Computed values

* orthorhombic Hf0.5Zr0.5O2(100) on amorphous SiO2, Hf atom (bonded to 6 O at 2.10 to 2.18 Å; 2.2 Å from the defect's centre; 4.1 Å into the orthorhombic Hf0.5Zr0.5O2 from the interface) at an O vacancy (charge +1; spin moment 1 μB; 3.0 Å into the orthorhombic Hf0.5Zr0.5O2 from the interface) in a stack: r2SCAN ΔSCF on HSE06 geometries (remark: atoms' shifts narrowly missed their lab check; one small model of the interface; the alloy is an ordered stand-in; the mean of any spin-split line; the frozen core made Hf's shifts 21% too large in test molecules) core-level Hf 4f binding-energy shift (relative to the mean line inside the orthorhombic Hf0.5Zr0.5O2 without the defect) -0.36 eV
* monoclinic hafnium dioxide, substitutional bismuth impurity at the hafnium site (Bi_Hf), charge +1, atom: Hf with 7 O at 2.04 to 2.28 Å, 3.5 Å from the defect: HSE06 ΔSCF on r2SCAN geometries (remark: such values missed their lab check, which had only other elements; the frozen core may make Hf's shifts 10 to 20% too large) E_B(Hf 4f) − E_B(Hf 4f, perfect crystal) 0.25 eV
* layer of (001)-oriented m-HfO2 with an amorphous SiO2 underlayer, Hf atom (bonded to 6 O at 2.04 to 2.30 Å and 1 H at 2.07 Å; bonded to the added H; 1.4 Å into the monoclinic HfO2 from the interface) at an O vacancy with added 2 H (charge +2; 0.9 Å into the monoclinic HfO2 from the interface) in a stack: PBEsol ΔSCF on HSE06 geometries (remark: atoms' shifts narrowly missed their lab check; one small model of the interface; the frozen core made Hf's shifts 21% too large in test molecules) Hf 4f BE shift vs. the same atom without the defect 0.66 eV, Hf 4f binding-energy shift excluding final-state screening, vs. the same atom with no defect 0.74 eV, final-state component of the Hf 4f CLS vs. the same atom in the defect-free cell -0.08 eV
* α-quartz silicon dioxide, hafnium-oxygen pair (Hf_Si–O_i), charge 0, atom: Hf with 5 O at 1.92 to 2.14 Å, part of the defect: r2SCAN ΔSCF (remark: such values missed their lab check, which had only other elements; the frozen core may make Hf's shifts 10 to 20% too large) Hf 4f core-level shift with respect to Hf_Si in the 0 charge state 0.15 eV, Hf 4f initial-state CLS vs. Hf_Si (q = 0) 0.21 eV, final-state screening term in ΔE_B(Hf 4f) relative to Hf_Si(q = 0) -0.06 eV
* HfZrO4 [Pc], vacancy of O next to interstitial H, polar orthorhombic phase, Hf and Zr in alternate (001) planes, charge +1, on the O site with 2 Hf at 2.04 to 2.14 Å and 1 Zr at 2.17 Å, atom: Hf with 1 H at 2.10 Å and 6 O at 2.10 to 2.20 Å, 2.1 Å from the defect: PBEsol ΔSCF on r2SCAN geometries (remark: such values missed their lab check, which had only other elements; the H fills the vacancy; the frozen core may make Hf's shifts 10 to 20% too large) E_B(Hf 4f) − E_B(Hf 4f, perfect crystal) 0.29 eV
* monoclinic HfO2(010) sandwiched between TiN(001) electrodes with an excess of 3.7 O atoms/nm², Hf atom (bonded to 5 O at 1.94 to 2.27 Å and 1 F at 2.20 Å; bonded to the added F; 3.0 Å into the monoclinic HfO2(010) from the electrode's outer plane) at F on O's site (2.0 Å into the monoclinic HfO2(010) from the electrode's outer plane) in a stack: PBEsol ΔSCF on r2SCAN geometries (remark: atoms' shifts narrowly missed their lab check; one small model of the interface; a final state screened by an electron from the metal, up to 1 eV under the poorly screened one; the shift's zero is unsure by a few tenths of an eV; the frozen core made Hf's shifts 21% too large in test molecules) Hf 4f core-level binding-energy shift ΔE_B from the mean peak position 3 to 5.5 Å from the metal in monoclinic HfO2(010) with the defect absent 0.00 eV, initial-state term of ΔE_B(Hf 4f) relative to the mean E_B at 3–5.5 Å from the metal in defect-free monoclinic HfO2(010) 0.15 eV, final-state relaxation contribution to the Hf 4f binding energy shift relative to the average for atoms 3 to 5.5 Å from the metal in pristine monoclinic HfO2(010) -0.15 eV